When the (11-20) face of NbMoAs₂ (P-6m2) (t_film = 7.9 Å) is calculated with PBEsol, the density of states within about 0.2 eV of the Fermi level is 0.797 states/eV per atom. We ran PBE on diamond cubic tin (remark: doubtful) and found that its density of states within about 0.2 eV of the Fermi level is 0.057 states/eV per atom. We ran RPBE on the (001) surface of bcc Fe (Im-3m) (11.3 Å film) and found that its density of states within about 0.2 eV of the Fermi level is 0.954 states/eV per atom, its spin polarisation near the Fermi level is -20.99 % and its largest spin moment on one atom is 3.130 μB. When ordered Sn₀.₅Ge₀.₅ (Fmmm) is calculated with LDA, the density of states within about 0.2 eV of the Fermi level is 0.342 states/eV per atom and the mean Fermi velocity is 9.804 10⁵ m/s. We ran LDA on ZrTiSe₃Te (Pm) and found that its density of states within about 0.2 eV of the Fermi level is 0.301 states/eV per atom. We ran PBEsol on a (110) film of MnO (about 9 Å thick, with Fe for the outermost Mn) and found that its density of states within about 0.2 eV of the Fermi level is 0.731 states/eV per atom, its spin polarisation near the Fermi level is 1.75 % and its largest spin moment on one atom is 4.189 μB. When Ir₃Pt (Pmmn) is calculated with PBE, the density of states within about 0.2 eV of the Fermi level is 1.046 states/eV per atom. When the (11-20) face of AgAl (R-3m) (t_film = 4.4 Å) is calculated with PBEsol, the density of states within about 0.2 eV of the Fermi level is 0.652 states/eV per atom. We ran PBE on the (11-20) face of ordered Hf₀.₅Zr₀.₅N (P-6m2) (t_film = 4.7 Å) and found that its density of states within about 0.2 eV of the Fermi level is 0.647 states/eV per atom. When a (110) film of Li2GaPTe (about 10 Å thick (on the ordered crystal's own axes)) is calculated with r²SCAN (remark: doubtful), the density of states within about 0.2 eV of the Fermi level is 0.255 states/eV per atom. We ran LDA on rock salt zirconium carbide and found that its density of states within about 0.2 eV of the Fermi level is 0.153 states/eV per atom and its mean Fermi velocity is 5.608 10⁵ m/s. When rock-salt LuBi (Fm-3m) is calculated with LDA, the density of states within about 0.2 eV of the Fermi level is 0.152 states/eV per atom and the mean Fermi velocity is 7.064 10⁵ m/s. We ran PBE on the (010) face of Hf₅NbC₆ (C2/m) (t_film = 14.7 Å) and found that its density of states within about 0.2 eV of the Fermi level is 0.291 states/eV per atom. We ran LDA on the (0001) surface of Fe2S3 (R-3c) (9.1 Å film) (remark: doubtful) and found that its density of states within about 0.2 eV of the Fermi level is 1.188 states/eV per atom. When the (010) face of PtNiSi₂ (Pmc2₁) (t_film = 11.7 Å) is calculated with r2SCAN+rVV10+SOC, the density of states within about 0.2 eV of the Fermi level is 0.481 states/eV per atom. We ran PBEsol+SOC on the (11-20) surface of SnCSi6 (R3m) (11.2 Å film) and found that its density of states within about 0.2 eV of the Fermi level is 0.256 states/eV per atom.